Computed values

CuAuSb [F-43m] | OFR2 | theoretical bandgap 0.00 eV
Zn6Rh3Ta2Hf [Cmm2] | HSE06 (remark: doubtful: it includes the strain energy of another functional's geometry) | formation energy -0.39 eV per atom
ordered PbGe0.25Si1.75 [P3m1] | TASK (remark: doubtful: the cell's symmetry or starting geometry may have kept it from a lower structure) | mean density of states in a window of roughly ±0.4 eV centred on EF 0.360 states/eV per atom
NaLaIn2I6 [R3], -4.5% uniaxial strain along [0001] | HSE06 (remark: doubtful: two programs disagree under PBEsol) | CBM effective mass 1.56 mₑ
Sn2In3Ni4Sb [P3m1] | OFR2 | V/N 18.3 Å3/atom
Be3HgTe4 [P-43m] | SCAN | formation energy -0.32 eV per atom
ScTiTa2O8 [P2] | SevenNet-l3i5 (machine-learned potential) | wavenumber of the lowest-lying optical phonon at the Brillouin zone centre (negative if imaginary) 100.5 cm^-1
Ga2In2PAs3 [F-43m] | HSE06 | theoretical bandgap 0.71 eV
lanthanum copper oxysulfide [P4/nmm], using the LaCuOSe cell parameters | r2SCAN | hole effective mass mh* harmonically averaged over directions 0.981 mₑ
AsS [C2/c], at 4.5 GPa | r2SCAN | hole effective mass mh* harmonically averaged over directions 0.568 mₑ
NiFeSe [P-3m1] | LDA | optical reflectivity at a wavelength of 589 nm 49.84 % | n at 589 nm 2.786 | k (589 nm) 2.808 | n at 193 nm 1.807 | k (193 nm) 1.658
Cu12AgNiGe2 [Imm2], under biaxial strain of -1.2% in the (001) plane | PET-OMat-S (machine-learned potential) | E(ε) − E(0) 1.960 meV/atom | direction-averaged in-plane stress σip (positive for tension) -2.062 GPa
Ru2MoAl3 [P4/mmm] | LDA | mean density of states in a window of roughly ±0.2 eV centred on EF 0.620 states/eV per atom
Bi2S2Se [R-3m] | optB88-vdW | V/N 27.6 Å3/atom
VAg4 [C2/m] | PBEsol | mean density of states in a window of roughly ±0.4 eV centred on EF 0.735 states/eV per atom | highest phonon frequency at q = 0 for the cell used in the calculation 205.0 cm^-1 | highest spin magnetic moment among all atomic sites 2.407 μB
LiTaO2 [P3m1], P3m1 order with 38% unlike pairs | PBEsol | V/N 9.9 Å3/atom